We ran HSE06+D3(BJ) on a nanosheet of Mo₄S₁₀Ta (Cm) (1 layer) and found that its calculated bandgap energy is 0.0 eV.

When a PtSe₄Y₅(1 0 0) slab (I4/mmm) (6.0 Å film) is calculated with HSE06, the calculated bandgap energy is 0.0 eV.